Computed values

compound	case	method	remark	Ga 1s XPS binding energy shift (initial-state approximation) referenced to the mean of all Ga sites in the defect-free film [eV]	initial-state gallium 1s core-electron binding energy minus that of the same atom without the defect [eV]
low-density non-crystalline InGaZnO4 (mass density 5.53 g/cm³)	Ga atom (bonded to 4 O; 3.77 Å from the defect) at an O vacancy (charge +2; the missing O was bonded to 1 In, 1 Ga and 2 Zn; nearest metals Ga at 2.4 Å, In at 2.5 Å, Zn at 2.5 Å, Zn at 2.8 Å and Ga at 3.2 Å)	r²SCAN	not checked against measurements; a learned potential made the glass; without the cell's charged background, about 0.2 eV higher per unit of positive charge; with the core hole its sign may differ	0.04	0.23